First-principles data

Boltzmann equation in r²SCAN gives wurtzite-derived MgGeN₂ a share of the lattice thermal conductivity that is tunnelling between modes at 300 K by the Boltzmann equation in r2SCAN of 0.40 %, a ratio of the best direction's lattice thermal conductivity to the worst's at 300 K by the Boltzmann equation in r2SCAN of 1.08, a lattice thermal conductivity in r2SCAN at 300 K in the worst direction of 62.6 W/(m K), a mean width of the phonons, as a share of their frequency, at 300 K by the Boltzmann equation in r2SCAN of 0.41 % and a mean lattice thermal conductivity at 300 K by the Boltzmann equation in r2SCAN of 65.40 W/(m K). Boltzmann equation in r²SCAN gives the zinc indium tin phosphide ZnIn₂SnP₄ (space group I-42m) a share of the lattice thermal conductivity that is tunnelling between modes at 300 K by the Boltzmann equation in r2SCAN of 0.18 %, a ratio of the best direction's lattice thermal conductivity to the worst's at 300 K by the Boltzmann equation in r2SCAN of 1.02, a lattice thermal conductivity in its worst direction at 300 K by the Boltzmann equation in r2SCAN of 38.19 W/(m K), a mean width of the phonons, as a share of their frequency, at 300 K by the Boltzmann equation in r2SCAN of 0.33 %, a mean lattice thermal conductivity at 300 K by the Boltzmann equation in r2SCAN of 38.47 W/(m K) and a mean lattice thermal conductivity in r2SCAN at 300 K in grains of 20 nm of 3.86 W/(m K). Boltzmann equation in r²SCAN+rVV10 gives InGeSe₃ (space group P-31m) a share of the lattice thermal conductivity that is tunnelling between modes at 300 K by the Boltzmann equation in r2SCAN of 3.65 %, a ratio of the lattice thermal conductivity in r2SCAN with dispersion forces at 300 K in the best direction to that in the worst of 3.58, a lattice thermal conductivity in its worst direction at 300 K by the Boltzmann equation in r2SCAN of 1.28 W/(m K), a mean width of the phonons, as a share of their frequency, in r2SCAN with dispersion forces at 300 K of 1.9 % and a mean lattice thermal conductivity at 300 K by the Boltzmann equation in r2SCAN of 3.47 W/(m K). Boltzmann equation in r²SCAN+rVV10 predicts that arsenopyrite-type RuSbTe has a share of the lattice thermal conductivity that is tunnelling between modes at 300 K by the Boltzmann equation in r2SCAN of 0.51 %, a ratio of the best direction's lattice thermal conductivity to the worst's at 300 K by the Boltzmann equation in r2SCAN of 1.15, a lattice thermal conductivity in its worst direction at 300 K by the Boltzmann equation in r2SCAN of 17.78 W/(m K), a mean width of the phonons, as a share of their frequency, at 300 K by the Boltzmann equation in r2SCAN of 0.23 % and a mean lattice thermal conductivity at 300 K by the Boltzmann equation in r2SCAN of 19.32 W/(m K). Boltzmann equation in r²SCAN predicts that Sr₂BeSi₂O₇ (space group P-42₁m) has a share of the lattice thermal conductivity that is tunnelling between modes at 300 K by the Boltzmann equation in r2SCAN of 9.64 %, a ratio of the best direction's lattice thermal conductivity to the worst's at 300 K by the Boltzmann equation in r2SCAN of 1.17, a lattice thermal conductivity in its worst direction at 300 K by the Boltzmann equation in r2SCAN of 4.30 W/(m K), a mean width of the phonons, as a share of their frequency, in r2SCAN at 300 K of 1.6 % and a mean lattice thermal conductivity at 300 K by the Boltzmann equation in r2SCAN of 4.79 W/(m K). Boltzmann equation in r²SCAN predicts that K₂SiN₂ (space group Ibam) has a share of the lattice thermal conductivity that is tunnelling between modes at 300 K by the Boltzmann equation in r2SCAN of 4.35 %, a ratio of the best direction's lattice thermal conductivity to the worst's at 300 K by the Boltzmann equation in r2SCAN of 15.08, a lattice thermal conductivity in its worst direction at 300 K by the Boltzmann equation in r2SCAN of 1.21 W/(m K), a mean width of the phonons, as a share of their frequency, in r2SCAN at 300 K of 3.2 % and a mean lattice thermal conductivity in r2SCAN at 300 K of 6.97 W/(m K). Boltzmann equation in r²SCAN gives InNbO4 (space group P2/c) a share of the lattice thermal conductivity that is tunnelling between modes at 300 K by the Boltzmann equation in r2SCAN of 3.95 %, a ratio of the best direction's lattice thermal conductivity to the worst's at 300 K by the Boltzmann equation in r2SCAN of 1.81, a lattice thermal conductivity in r2SCAN at 300 K in the worst direction of 6.83 W/(m K), a mean width of the phonons, as a share of their frequency, at 300 K by the Boltzmann equation in r2SCAN of 1.73 % and a mean lattice thermal conductivity at 300 K by the Boltzmann equation in r2SCAN of 9.77 W/(m K). Boltzmann equation in r²SCAN+rVV10 predicts that zinc-blende BePo has a share of the lattice thermal conductivity that is tunnelling between modes at 300 K by the Boltzmann equation in r2SCAN of 0.00 %, a ratio of the best direction's lattice thermal conductivity to the worst's at 300 K by the Boltzmann equation in r2SCAN of 1.00, a lattice thermal conductivity in its worst direction at 300 K by the Boltzmann equation in r2SCAN of 53.77 W/(m K), a mean width of the phonons, as a share of their frequency, at 300 K by the Boltzmann equation in r2SCAN of 0.50 % and a mean lattice thermal conductivity in r2SCAN with dispersion forces at 300 K of 53.77 W/(m K). Boltzmann equation in r²SCAN gives the calcium gold oxide CaAu₂O₄ (space group I4₁/a) a share of the lattice thermal conductivity that is tunnelling between modes at 300 K by the Boltzmann equation in r2SCAN of 1.70 %, a ratio of the best direction's lattice thermal conductivity to the worst's at 300 K by the Boltzmann equation in r2SCAN of 1.09, a lattice thermal conductivity in its worst direction at 300 K by the Boltzmann equation in r2SCAN of 10.98 W/(m K), a mean width of the phonons, as a share of their frequency, at 300 K by the Boltzmann equation in r2SCAN of 1.06 % and a mean lattice thermal conductivity in r2SCAN at 300 K of 11.32 W/(m K). Boltzmann equation in r²SCAN gives Mn2AlCr3S8 (space group R-3m) a share of the lattice thermal conductivity that is tunnelling between modes at 300 K by the Boltzmann equation in r2SCAN of 1.70 % and a mean width of the phonons, as a share of their frequency, at 300 K by the Boltzmann equation in r2SCAN of 0.66 %. Boltzmann equation in r²SCAN+rVV10 predicts that the sodium lanthanum selenide NaLaSe₄ (space group P4/nbm) has a share of the lattice thermal conductivity that is tunnelling between modes at 300 K by the Boltzmann equation in r2SCAN of 10.00 %, a ratio of the best direction's lattice thermal conductivity to the worst's at 300 K by the Boltzmann equation in r2SCAN of 2.51, a lattice thermal conductivity in its worst direction at 300 K by the Boltzmann equation in r2SCAN of 0.78 W/(m K), a mean width of the phonons, as a share of their frequency, at 300 K by the Boltzmann equation in r2SCAN of 3.20 % and a mean lattice thermal conductivity at 300 K by the Boltzmann equation in r2SCAN of 1.56 W/(m K). Boltzmann equation in r²SCAN+rVV10 predicts that FeAl2Se4 (space group P-3m1) has a share of the lattice thermal conductivity that is tunnelling between modes at 300 K by the Boltzmann equation in r2SCAN of 2.19 % and a mean width of the phonons, as a share of their frequency, in r2SCAN with dispersion forces at 300 K of 2.3 %. Boltzmann equation in r²SCAN gives LiNbO3-type ZnSnO3 (space group R3c) a share of the lattice thermal conductivity that is tunnelling between modes at 300 K by the Boltzmann equation in r2SCAN of 5.09 %, a ratio of the best direction's lattice thermal conductivity to the worst's at 300 K by the Boltzmann equation in r2SCAN of 1.14, a lattice thermal conductivity in its worst direction at 300 K by the Boltzmann equation in r2SCAN of 7.70 W/(m K), a mean width of the phonons, as a share of their frequency, at 300 K by the Boltzmann equation in r2SCAN of 2.31 % and a mean lattice thermal conductivity in r2SCAN at 300 K of 8.06 W/(m K). Boltzmann equation in r²SCAN predicts that stannite CuZn₂InS₄ (space group I-42m) has a share of the lattice thermal conductivity that is tunnelling between modes at 300 K by the Boltzmann equation in r2SCAN of 1.45 %, a ratio of the best direction's lattice thermal conductivity to the worst's at 300 K by the Boltzmann equation in r2SCAN of 1.01, a lattice thermal conductivity in its worst direction at 300 K by the Boltzmann equation in r2SCAN of 13.58 W/(m K), a mean width of the phonons, as a share of their frequency, at 300 K by the Boltzmann equation in r2SCAN of 1.55 % and a mean lattice thermal conductivity in r2SCAN at 300 K of 13.66 W/(m K). Boltzmann equation in r²SCAN predicts that ordered Ga₀.₂₅Al₀.₇₅N (space group Pm) has a share of the lattice thermal conductivity that is tunnelling between modes at 300 K by the Boltzmann equation in r2SCAN of 0.00 %, a ratio of the best direction's lattice thermal conductivity to the worst's at 300 K by the Boltzmann equation in r2SCAN of 1.42, a lattice thermal conductivity in its worst direction at 300 K by the Boltzmann equation in r2SCAN of 123.00 W/(m K), a mean width of the phonons, as a share of their frequency, in r2SCAN at 300 K of 0.2 % and a mean lattice thermal conductivity at 300 K by the Boltzmann equation in r2SCAN of 142.87 W/(m K). Boltzmann equation in r²SCAN+rVV10 gives Al2SiSe (space group I-42d) a share of the lattice thermal conductivity that is tunnelling between modes at 300 K by the Boltzmann equation in r2SCAN of 0.76 %, a ratio of the best direction's lattice thermal conductivity to the worst's at 300 K by the Boltzmann equation in r2SCAN of 1.06, a lattice thermal conductivity in its worst direction at 300 K by the Boltzmann equation in r2SCAN of 18.15 W/(m K), a mean width of the phonons, as a share of their frequency, at 300 K by the Boltzmann equation in r2SCAN of 0.78 % and a mean lattice thermal conductivity in r2SCAN with dispersion forces at 300 K of 18.9 W/(m K).